| Crystal | Symmetry | System | Theory | Remark | Ionization potential [eV] |
|---|---|---|---|---|---|
| ordered Cd0.2Zn0.8S0.2Se0.8 | Imm2, #44 | (1 0 0) face, 4.1 Å film | HSE06@PBE | - | 6.59 |
| ordered AlTe0.5Se0.5 | R3m, #160 | 2D sheet, 3 layers | PBE+D3(BJ) | doubtful | 5.01 |
| MoSeTe | P-3m1 | sheet, 1 layer | rSCAN | doubtful | 4.95 |
| GeSSe | - | 2D sheet | r2SCAN meta-GGA | doubtful | 6.34 |